ωB97M-V/SMD//B3LYP-D4 run on second transition state (TS2) for breaking the Si-N bond of the Si3N4 model cluster Si(NH2)3-NHSi(OH)3 with HF in water, 3 further explicit waters, etchant at 1 mol/L, associative path; at this point: H transfer finished: Si-N Wiberg bond order (bond to the leaving group) = 0.56, intrinsic atomic orbital charge on the central Si = 1.78 e, intrinsic atomic orbital charge on the leaving N = -1.05 e
ωB97M-V/SMD//B3LYP-D4 run on first transition state of Si-N bond breaking in the aqueous etching of SiBN by HF (modeled with the Si(NH2)3-NHBH2 cluster), 3 further explicit waters, etchant at 1 mol/L, associative path; at this point: Si-F forms finished: Si-N Wiberg bond order (bond to the leaving group) = 0.70, intrinsic atomic orbital charge on the central Si = 1.76 e, intrinsic atomic orbital charge on the leaving N = -0.95 e, Si-F Wiberg bond order (forming bond) = 0.12
ωB97M-V/SMD//B3LYP-D4 run on the fifth intermediate in the aqueous cleavage of the Si-N bond of Si(NHSiH3)2(NH2)-NH2 (a cluster model of silicon nitride) by water (helped by H3PO4), 3 further explicit waters, etchant at 1 mol/L, associative path; at this point: adduct finished: Si-N Wiberg bond order (bond to the leaving group) = 0.46, intrinsic atomic orbital charge on the central Si = 1.73 e, intrinsic atomic orbital charge on the leaving N = -0.76 e, Si-O Wiberg bond order (new bond) = 0.74
ωB97M-V/SMD//B3LYP-D4 run on intermediate in the aqueous cleavage of the Si-N bond of Si(OH)3-NH2 (a cluster model of silicon nitride) by H2SO4, 3 further explicit waters, etchant at 1 mol/L, its parts already together, associative path; at this point: adduct finished: Si-N Wiberg bond order (bond to the leaving group) = 0.44, intrinsic atomic orbital charge on the central Si = 1.86 e, intrinsic atomic orbital charge on the leaving N = -0.76 e
ωB97M-V/SMD//B3LYP-D4 run on fourth transition state in the aqueous cleavage of the Si-N bond of SiH2(NH2)-NHSiH3 (a cluster model of hydrogen-rich nitride or polysilazane) by water (helped by H3PO4), 3 further explicit waters, etchant at 1 mol/L, associative path; at this point: H transfer finished: Si-N Wiberg bond order (bond to the leaving group) = 0.46, intrinsic atomic orbital charge on the central Si = 1.24 e, intrinsic atomic orbital charge on the leaving N = -0.93 e
ωB97M-V/SMD//B3LYP-D4 run on second intermediate in the aqueous cleavage of the Si-N bond of Si(NHSiH3)2(NH2)-NHSiH3 (a cluster model of silicon nitride) by water, 3 further explicit waters, in pure water, associative path; at this point: adduct finished: Si-N Wiberg bond order (bond to the leaving group) = 0.36, intrinsic atomic orbital charge on the central Si = 1.72 e, intrinsic atomic orbital charge on the leaving N = -0.93 e, Si-O Wiberg bond order (new bond) = 0.90
ωB97M-V/SMD//B3LYP-D4 run on the fifth transition state in the aqueous cleavage of the Si-N bond of Si(NH2)2F-NHSiH3 (a cluster model of silicon nitride) by acid hydrolysis with H3O⁺, 3 further explicit waters, etchant at 1 mol/L, associative path; at this point: 3 H transfers finished: Si-N Wiberg bond order (bond to the leaving group) = 0.59, intrinsic atomic orbital charge on the central Si = 1.80 e, intrinsic atomic orbital charge on the leaving N = -1.14 e
ωB97M-V/SMD//B3LYP-D4 run on first transition state in the aqueous cleavage of the Si-N bond of Si(OH)2-NH in the ring Si(OH)2NH(SiH2NH)2 (a cluster model of silicon nitride) by HF with H3O⁺, 3 further explicit waters, etchant at 1 mol/L, its parts already together, associative path; at this point: Si-F forms finished: Si-N Wiberg bond order (bond to the leaving group) = 0.52, intrinsic atomic orbital charge on the central Si = 1.85 e, intrinsic atomic orbital charge on the leaving N = -0.95 e, Si-F Wiberg bond order (forming bond) = 0.15
ωB97M-V/SMD//B3LYP-D4 run on first transition state for cleavage of the Si–N bond in the SiCN cluster model Si(NH2)3-N(CH3)2 by HF2⁻ in aqueous solution, 3 further explicit waters, etchant at 1 mol/L, associative path; at this point: Si-F forms finished: Si-N Wiberg bond order (bond to the leaving group) = 0.48, intrinsic atomic orbital charge on the central Si = 1.73 e, intrinsic atomic orbital charge on the leaving N = -0.49 e, Si-F Wiberg bond order (forming bond) = 0.18
ωB97M-V/SMD//B3LYP-D4 run on the first transition state in the aqueous cleavage of the Si-N bond of Si(OH)3-NH2 (a cluster model of silicon nitride) by acid hydrolysis with H3O⁺, 6 further explicit waters, etchant at 1 mol/L, associative path; at this point: Si-O forms finished: Si-N Wiberg bond order (bond to the leaving group) = 0.54, intrinsic atomic orbital charge on the central Si = 1.92 e, intrinsic atomic orbital charge on the leaving N = -0.78 e, Si-O Wiberg bond order (forming bond) = 0.09
ωB97M-V/SMD//B3LYP-D4 run on first intermediate in the aqueous cleavage of the Si-N bond of Si(NH2)3-NHCH3 (a cluster model of SiCN) by water (helped by H3PO4), 3 further explicit waters, etchant at 1 mol/L, associative path; at this point: adduct finished: Si-N Wiberg bond order (bond to the leaving group) = 0.44, intrinsic atomic orbital charge on the central Si = 1.71 e, intrinsic atomic orbital charge on the leaving N = -0.62 e, Si-O Wiberg bond order (new bond) = 0.42
ωB97M-V/SMD//B3LYP-D4 run on the fifth intermediate in the aqueous cleavage of the Si-N bond of Si(NH2)2(OH)-NHSiH3 (a cluster model of silicon nitride) by H2F3⁻, 3 further explicit waters, etchant at 1 mol/L, associative path; at this point: adduct finished: Si-N Wiberg bond order (bond to the leaving group) = 0.41, intrinsic atomic orbital charge on the central Si = 1.83 e, intrinsic atomic orbital charge on the leaving N = -0.95 e
ωB97M-V/SMD//B3LYP-D4 run on third transition state in the aqueous cleavage of the Si-N bond of Si(OH)3-NHSi(CH3)3 (a cluster model of SiCN) by F⁻, 3 further explicit waters, etchant at 1 mol/L, associative path; at this point: H transfer finished: Si-N Wiberg bond order (bond to the leaving group) = 0.39, intrinsic atomic orbital charge on the central Si = 1.87 e, intrinsic atomic orbital charge on the leaving N = -0.92 e
ωB97M-V/SMD//B3LYP-D4 run on the second transition state in the aqueous cleavage of the Si-N bond of Si(NH2)3-NHSiF3 (a cluster model of silicon nitride) by HF2⁻, 3 further explicit waters, etchant at 1 mol/L, associative path; at this point: 2 H transfers finished: Si-N Wiberg bond order (bond to the leaving group) = 0.55, intrinsic atomic orbital charge on the central Si = 1.76 e, intrinsic atomic orbital charge on the leaving N = -1.23 e
ωB97M-V/SMD//B3LYP-D4 run on first transition structure for hydrolytic Si–N bond scission aided by H3PO4 in Si(NH2)3-NHCH3 (a molecular model of SiCN) in aqueous medium, 3 further explicit waters, etchant at 1 mol/L, associative path; at this point: Si-O forms finished: Si-N Wiberg bond order (bond to the leaving group) = 0.51, intrinsic atomic orbital charge on the central Si = 1.74 e, intrinsic atomic orbital charge on the leaving N = -0.63 e, Si-O Wiberg bond order (forming bond) = 0.17
ωB97M-V/SMD//B3LYP-D4 run on second transition state in the aqueous cleavage of the Si-N bond of Si(SiH3)(NH2)2-NHSiH3 (a cluster model of silicon-rich nitride) by acid hydrolysis with H3O⁺, 3 further explicit waters, etchant at 1 mol/L, associative path; at this point: H transfer finished: Si-N Wiberg bond order (bond to the leaving group) = 0.77, intrinsic atomic orbital charge on the central Si = 1.37 e, intrinsic atomic orbital charge on the leaving N = -1.17 e
ωB97M-V/SMD//B3LYP-D4 run on first intermediate in silicon nitride etching by aqueous H3PO4, modeled as Si-N cleavage in the SiF3-NH2 cluster, 3 further explicit waters, etchant at 1 mol/L, associative path; at this point: adduct finished: Si-N Wiberg bond order (bond to the leaving group) = 0.79, intrinsic atomic orbital charge on the central Si = 1.97 e, intrinsic atomic orbital charge on the leaving N = -1.02 e, Si-O Wiberg bond order (new bond) = 0.59
ωB97M-V/SMD//B3LYP-D4 run on first transition state in the aqueous cleavage of the Si-N bond of Si(OH)3-NH2 (a cluster model of silicon nitride) by acetic acid, 3 further explicit waters, etchant at 1 mol/L, associative path; at this point: Si-O forms finished: Si-N Wiberg bond order (bond to the leaving group) = 0.56, intrinsic atomic orbital charge on the central Si = 1.91 e, intrinsic atomic orbital charge on the leaving N = -0.80 e, Si-O Wiberg bond order (forming bond) = 0.07
ωB97M-V/SMD//B3LYP-D4 run on the third transition state in the aqueous cleavage of the Si-N bond of Si(CH3)(NH2)2-NHSiH3 (a cluster model of SiCN) by acid hydrolysis with H3O⁺, 3 further explicit waters, etchant at 1 mol/L, associative path; at this point: H transfer finished: Si-N Wiberg bond order (bond to the leaving group) = 0.64, intrinsic atomic orbital charge on the central Si = 1.66 e, intrinsic atomic orbital charge on the leaving N = -1.07 e
ωB97M-V/SMD//B3LYP-D4 run on the second transition state in the aqueous cleavage of the Si-N bond of Si(OH)3-NH2 (a cluster model of silicon nitride) by water (helped by acetic acid), 3 further explicit waters, etchant at 1 mol/L, associative path; at this point: Si-N breaks finished: Si-N Wiberg bond order (bond to the leaving group) = 0.18, intrinsic atomic orbital charge on the central Si = 1.90 e, intrinsic atomic orbital charge on the leaving N = -0.81 e
ωB97M-V/SMD//B3LYP-D4 run on second transition state in the aqueous cleavage of the Si-N bond of Si(OH)3-NH2 (a cluster model of silicon nitride) by water, 6 further explicit waters, in pure water, associative path; at this point: H transfer finished: Si-N Wiberg bond order (bond to the leaving group) = 0.44, intrinsic atomic orbital charge on the central Si = 1.85 e, intrinsic atomic orbital charge on the leaving N = -0.76 e
ωB97M-V/SMD//B3LYP-D4 run on first-formed intermediate of the etch step in which aqueous HF2⁻ breaks the Si-N linkage of the silicon nitride model compound Si(NHSiH3)2(OH)-NHSiH3, 3 further explicit waters, etchant at 1 mol/L, associative path; at this point: adduct finished: Si-N Wiberg bond order (bond to the leaving group) = 0.74, intrinsic atomic orbital charge on the central Si = 1.76 e, intrinsic atomic orbital charge on the leaving N = -1.17 e, Si-F Wiberg bond order (new bond) = 0.40
ωB97M-V/SMD//B3LYP-D4 run on second reaction intermediate for cleavage of the Si–N bond in SiF3-NH2 (silicon nitride cluster model) by OH⁻ in aqueous solution, 3 further explicit waters, etchant at 1 mol/L, associative path; at this point: adduct finished: Si-N Wiberg bond order (bond to the leaving group) = 0.75, intrinsic atomic orbital charge on the central Si = 1.96 e, intrinsic atomic orbital charge on the leaving N = -1.02 e, Si-O Wiberg bond order (new bond) = 0.68
ωB97M-V/SMD//B3LYP-D4 run on first intermediate in silicon nitride etching by aqueous H3PO4, modeled as Si-N cleavage in the SiF3-N(SiH3)2 cluster, 3 further explicit waters, etchant at 1 mol/L, associative path; at this point: adduct finished: Si-N Wiberg bond order (bond to the leaving group) = 0.76, intrinsic atomic orbital charge on the central Si = 1.95 e, intrinsic atomic orbital charge on the leaving N = -1.33 e, Si-O Wiberg bond order (new bond) = 0.61
ωB97M-V/SMD//B3LYP-D4 run on first intermediate in the aqueous cleavage of the Si-N bond of Si(NH2)2F-NH2 (a cluster model of silicon nitride) by acid hydrolysis with H3O⁺, 3 further explicit waters, etchant at 1 mol/L, associative path; at this point: adduct finished: Si-N Wiberg bond order (bond to the leaving group) = 0.77, intrinsic atomic orbital charge on the central Si = 1.81 e, intrinsic atomic orbital charge on the leaving N = -1.02 e, Si-O Wiberg bond order (new bond) = 0.45
ωB97M-V/SMD//B3LYP-D4 run on second transition state in the aqueous cleavage of the Si-N bond of Si(NHSiH3)3-NH2 (a cluster model of silicon nitride) by water (helped by F⁻), 3 further explicit waters, etchant at 1 mol/L, associative path; at this point: Si-N breaks finished: Si-N Wiberg bond order (bond to the leaving group) = 0.20, intrinsic atomic orbital charge on the central Si = 1.73 e, intrinsic atomic orbital charge on the leaving N = -0.81 e
ωB97M-V/SMD//B3LYP-D4 run on Si(NH2)2(OH)-NHSiH3 cluster model of silicon nitride at the second transition state of HF-mediated Si–N bond hydrolysis in water, 3 further explicit waters, etchant at 1 mol/L, associative path; at this point: H transfer finished: Si-N Wiberg bond order (bond to the leaving group) = 0.76, intrinsic atomic orbital charge on the central Si = 1.76 e, intrinsic atomic orbital charge on the leaving N = -1.18 e
ωB97M-V/SMD//B3LYP-D4 run on the sixth transition state in the aqueous cleavage of the Si-N bond of Si(NH2)2F-N(SiH3)2 (a cluster model of silicon nitride) by water (helped by H3PO4), 3 further explicit waters, etchant at 1 mol/L, associative path; at this point: H transfer finished: Si-N Wiberg bond order (bond to the leaving group) = 0.53, intrinsic atomic orbital charge on the central Si = 1.79 e, intrinsic atomic orbital charge on the leaving N = -1.22 e
ωB97M-V/SMD//B3LYP-D4 run on aqueous Si(OSiH3)(NH2)2-NHSiH3, before any attack on the bond shown by the dash finished: Si-N Wiberg bond order (bond to the leaving group) = 0.75, intrinsic atomic orbital charge on the central Si = 1.80 e, intrinsic atomic orbital charge on the leaving N = -1.20 e, HOMO energy = -9.398 eV, LUMO energy (may be a diffuse state) = 0.854 eV
ωB97M-V/SMD//B3LYP-D4 run on third transition state in the aqueous cleavage of the Si-N bond of Si(NHSiH3)2(NH2)-NHSiH3 (a cluster model of silicon nitride) by F⁻, 3 further explicit waters, etchant at 1 mol/L, associative path; at this point: Si-N breaks finished: Si-N Wiberg bond order (bond to the leaving group) = 0.16, intrinsic atomic orbital charge on the central Si = 1.80 e, intrinsic atomic orbital charge on the leaving N = -1.00 e
ωB97M-V/SMD//B3LYP-D4 run on the second intermediate in the aqueous cleavage of the Si-N bond of Si(OH)3-N(SiH3)2 (a cluster model of silicon nitride) by HF2⁻, 3 further explicit waters, etchant at 1 mol/L, associative path; at this point: adduct finished: Si-N Wiberg bond order (bond to the leaving group) = 0.37, intrinsic atomic orbital charge on the central Si = 1.89 e, intrinsic atomic orbital charge on the leaving N = -1.11 e, Si-F Wiberg bond order (new bond) = 0.52
ωB97M-V/SMD//B3LYP-D4 run on first saddle point along the path for aqueous-phase Si–N cleavage by HF2⁻ in a Si(NHSiH3)3–NH2 cluster representing silicon nitride, 3 further explicit waters, etchant at 1 mol/L, associative path; at this point: Si-F forms finished: Si-N Wiberg bond order (bond to the leaving group) = 0.56, intrinsic atomic orbital charge on the central Si = 1.75 e, intrinsic atomic orbital charge on the leaving N = -0.79 e, Si-F Wiberg bond order (forming bond) = 0.13